Crystal, Symmetry, Method, net magnetization [μB/atom]
Sr3Au4Sn4, Immm, r2SCAN, 0.00
AlSb2Te, P4/mmm, r²SCAN+rVV10, 0.00
CoNiPt2, P4/mmm, r2SCAN, 0.95
BaZnOSe, Cmcm, r2SCAN, 0.00
ordered Sn0.25Si0.75O2, P3_221, HSE06, 0.00
ordered Mg0.25Zn0.75O, Cm, r²SCAN+rVV10, 0.00
CdGaAsS, R3m, r2SCAN, 0.00
Sr2MnHfO6, I4/m, r2SCAN, 0.00
NiTi3S6, R-3, r2SCAN, 0.03
B2 ScCu, Pm-3m, r2SCAN, 0.00
Hf2ZrN4, Pnma, HSE06, 0.00
Mn2TiO6, P-31m, r2SCAN, 0.00
Ca3YMn3O3(BO3)4, Pm, r²SCAN+U, 0.46
Ba3Y2O6, I4/mmm, r²SCAN0, 0.00
YAuZn11, C2/m, r2SCAN, 0.00
Sn2Te, Cmcm, optB86b-vdW, 0.00